Calculated properties

- bare Co(0001) slab, MoCl5 adsorbed on a full inhibitor layer of butylphosphonic acid (bound by BuPO3H2 → PC4H10O3* + ½ H2; 5.4 per nm²), less one molecule per cell,, 1.47 nm² cell, gas at 10 Pa: transition-state theory on rev-vdW-DF2//r2SCAN+rVV10 (remark: not checked against measurements; each molecule is taken to wait as the bound ion; it binds more strongly between the inhibitors; the adsorbed precursor is ionized, so this holds only at about one per cell; with estimated vibrations) log10 of the equilibrium fractional coverage by the intact molecule at 400 °C, ignoring reactions -5.0
- amorphous SiO2 with 4.1 OH per nm², dicarbonyl(methylcyclopentadienyl)(nitrosyl)molybdenum adsorbed on a full inhibitor layer of (dimethylamino)trimethylsilane (bound by SiMe3(NMe2) + H* → SiC3H9* + C2H7N; 2.8 per nm²), less one molecule per cell,, 1.45 nm² cell, gas at 10 Pa: transition-state theory on HSE06-D3(BJ)//r2SCAN+rVV10 (remark: not checked against measurements; one patch of a glass that a learned potential made; the slab has a lower form; with estimated vibrations) log10 of the equilibrium fractional coverage by the intact molecule at 250 °C, ignoring reactions -7.1
- TiN(111) covered by a complete O layer continuing the N sublattice, with H on one third of the O atoms, tetrakis(tert-butoxo)hafnium adsorbed, 1.62 nm² cell, gas at 10 Pa: transition-state theory on optB88-vdW//r2SCAN+rVV10 (remark: not checked against measurements; a lower, reacted state exists) log10 of the equilibrium fractional coverage by the intact molecule at 250 °C, ignoring reactions -5.5
- a-Al2O3 with 7.2 F/nm², HfCl4 adsorbed on a full inhibitor layer of aniline (bound by aniline → aniline*; 0.9 per nm²), 1.11 nm² cell, gas at 10 Pa: transition-state theory on r2SCAN+rVV10 (remark: not checked against measurements; one patch of a glass that a learned potential made; the slab has a lower form; with estimated vibrations) log10 of the equilibrium fractional coverage by the intact molecule at 250 °C, ignoring reactions -0.8
- bare Pt(111), H2O adsorbed on a full inhibitor layer of butanethiol (bound by BuSH → C4H9S* + ½ H2; 5.4 per nm²), 1.67 nm² cell, gas at 10 Pa: transition-state theory on optB88-vdW//r2SCAN+rVV10 (remark: r2SCAN+rVV10 missed its lab check on layers' densities and losses; the reference surface relaxed to a lower form) log10 of the equilibrium fractional coverage by the intact molecule at 250 °C, ignoring reactions -9.8
- amorphous HfO2 film surface with an areal OH density of 6.7/nm², tris(cyclopentadienyl)lanthanum adsorbed on a full inhibitor layer of (dimethylamino)trimethylsilane (bound by SiMe3(NMe2) + H* → SiC3H9* + C2H7N; 2.5 per nm²), less one molecule per cell,, 1.19 nm² cell, gas at 10 Pa: transition-state theory on ωB97M-V//r2SCAN+rVV10 (remark: not checked against measurements; one patch of a glass that a learned potential made; with estimated vibrations) log10 of the equilibrium fractional coverage by the intact molecule at 250 °C, ignoring reactions -1.4
- bare Cu(111) slab, bis(2,4-dimethylpentadienyl)ruthenium adsorbed on a full inhibitor layer of aniline (bound by aniline → C6H6N* + ½ H2; 5.4 per nm²), 1.48 nm² cell, gas at 10 Pa: transition-state theory on rev-vdW-DF2//r2SCAN+rVV10 (remark: not checked against measurements; with estimated vibrations) log10 of the equilibrium fractional coverage by the intact molecule at 250 °C, ignoring reactions -11.5
- amorphous WO3 with 4.1 OH/nm² (model of the native oxide on W), HfCl4 adsorbed on a full inhibitor layer of 3-hexyne (bound by hexyne + H* → C6H11*; 2.7 per nm²), 1.46 nm² cell, gas at 10 Pa: transition-state theory on r2SCAN+rVV10 (remark: not checked against measurements; one patch of a glass that a learned potential made; with estimated vibrations) log10 of the equilibrium fractional coverage by the intact molecule at 250 °C, ignoring reactions -7.7
- bare Ru(0001) slab, TiBr4 adsorbed on a full inhibitor layer of aniline (bound by aniline → C6H6N* + ½ H2; 1.9 per nm²), less one molecule per cell,, 1.57 nm² cell, gas at 10 Pa: transition-state theory on rev-vdW-DF2//r2SCAN+rVV10 (remark: not checked against measurements; a better pose may have been missed; with estimated vibrations) log10 of the equilibrium fractional coverage by the intact molecule at 400 °C, ignoring reactions -5.6
- bare W(110) slab, MoCl5 adsorbed on a full inhibitor layer of 1-octanethiol (bound by OctSH → C8H17S* + ½ H2; 6.1 per nm²), 1.48 nm² cell, gas at 10 Pa: transition-state theory on optB88-vdW//r2SCAN+rVV10 (remark: not checked against measurements; the adsorbed precursor is ionized, so this holds only at about one per cell; with estimated vibrations) log10 of the equilibrium fractional coverage by the intact molecule at 400 °C, ignoring reactions -6.8
- β-Si3N4(0001) slab with surface densities of 6.0 nm⁻² for Cl and 6.0 nm⁻² for NH, tricarbonyl(2,3-dimethylbutadiene)ruthenium adsorbed, 1.50 nm² cell, gas at 10 Pa: transition-state theory on ωB97M-V//r2SCAN+rVV10 (remark: not checked against measurements) log10 of the equilibrium fractional coverage by the intact molecule at 250 °C, ignoring reactions -9.6
- clean c-TaN(100), distorted, pentakis(dimethylamido)tantalum adsorbed, 1.54 nm² cell, gas at 10 Pa: transition-state theory on rev-vdW-DF2//r2SCAN+rVV10 (remark: not checked against measurements; its electronic state is in doubt; the adsorbed molecule has a nearly broken bond; the ideal slab's distortion is peculiar to this cell) log10 of the equilibrium fractional coverage by the intact molecule at 250 °C, ignoring reactions 0.0
- bare β-Mo2N(001), MoCl5 adsorbed, 1.44 nm² cell, gas at 10 Pa: transition-state theory on rev-vdW-DF2//r2SCAN+rVV10 (remark: not checked against measurements; its electronic state is in doubt; r2SCAN+rVV10's magnetism here may be an artefact; the slab has a lower form) log10 of the equilibrium fractional coverage by the intact molecule at 250 °C, ignoring reactions 0.0
- native oxide of molybdenum, modeled as amorphous MoO3 with 4.1 OH per nm², MoCl5 adsorbed on a full inhibitor layer of butylphosphonic acid (bound by BuPO3H2 + OH* → PC4H10O3* + H2O; 3.4 per nm²), 1.46 nm² cell, gas at 10 Pa: transition-state theory on optB88-vdW//r2SCAN+rVV10 (remark: not checked against measurements; one patch of a glass that a learned potential made; with estimated vibrations) log10 of the equilibrium fractional coverage by the intact molecule at 400 °C, ignoring reactions -4.8
- AlN(0001), with NH2 on three in four of the top Al atoms and NH3 on the rest, carrying the product of N-H* + MoOF4 → N-MoOF3* + HF, H2 adsorbed, 1.00 nm² cell, gas at 10 Pa: transition-state theory on HSE06-D3(BJ)//r2SCAN+rVV10 (remark: not checked against measurements; the polar slab has an unscreened field; the precursor's own reaction is doubtful; the reference surface relaxed to a lower form) log10 of the equilibrium fractional coverage by the intact molecule at 250 °C, ignoring reactions -7.9
- disordered RuO2 layer on Ru(0001), with 3.8 OH per nm² (a model of ruthenium's native oxide), dichlorobis(cyclopentadienyl)hafnium adsorbed, 1.57 nm² cell, gas at 10 Pa: transition-state theory on optB88-vdW//r2SCAN+rVV10 (remark: not checked against measurements; includes a rearrangement of the surface; its electronic state is in doubt; one patch of a glass that a learned potential made) log10 of the equilibrium fractional coverage by the intact molecule at 250 °C, ignoring reactions -0.7